At the r2SCAN+U+rVV10 level, the (001) facet of AlNi2NaO6 in C2/m, #12 (spin-paired calculation) (remark: may be polar) shows a surface energy of 1.21 J/m2.

At the r2SCAN+rVV10 level, the (0001) facet of BiLiTeI2 in P3m1, #156 (alternative slab cut) shows a surface energy of 0.13 J/m2.

According to r2SCAN meta-GGA, the (001) facet of Hf9N8Te8 in Pmm2, #25 has a surface energy of 0.12 J/m2.

According to r2SCAN+rVV10, the (01-12) surface of Ag2Ta4O11 in R-3c has a surface energy of 1.36 J/m2.

According to r2SCAN meta-GGA, the (110) facet of Pt2B in Pnnm, #58 has a surface energy of 1.57 J/m2.

At the r2SCAN meta-GGA level, the (110) facet of Co2W3SiC in Fd-3m, #227 shows a surface energy of 3.15 J/m2.

According to r2SCAN+rVV10, the (101) surface of MgGa2SiN4 in I-42m has a surface energy of 2.82 J/m2.

According to r2SCAN meta-GGA, the (11-22) facet of Y3Ge5 in P-62c, #190 has a surface energy of 0.89 J/m2.

According to r2SCAN+rVV10, the (111) facet of SnTi3O in Pm-3m, #221 has a surface energy of 1.45 J/m2.

According to r2SCAN+rVV10, the (001) facet of AlRh2Ni2NaKSi3 in P4mm, #99 (spin-paired calculation) has a surface energy of 0.54 J/m2.

At the r2SCAN+rVV10 level, the (0001) facet of SnSrAs2 in R-3m, #166 shows a surface energy of 0.62 J/m2.

At the r2SCAN meta-GGA level, the (312) facet of Os4TaZrSc2 in P4/mmm, #123 shows a surface energy of 2.95 J/m2.